At the PET-OMAD-S (machine-learned potential) level, MgY3C [No. 221] shows a shear modulus (Hill average) of 45.63 GPa, a Young's modulus (Hill average) of 111.5 GPa, an elastic constant C11 of 137.5 GPa, an elastic constant C12 of 31.56 GPa, an elastic constant C44 of 41.28 GPa and a Poisson's ratio (Hill average) of 0.222.
At the SCAN level, HfTaCN [No. 51] shows a formation energy of -1.09 eV/atom.